Computed values

| crystal | space group | functional | result |
|---|---|---|---|
| TaNb<sub>5</sub>C<sub>6</sub> | R32 | PET-OMat-S (machine-learned potential) | bulk modulus B 219 GPa |
| C12H8Br2AgN4 | P-1 | rVV10 | lowest zone-center optical phonon frequency (negative if imaginary) 43.94 cm⁻¹ |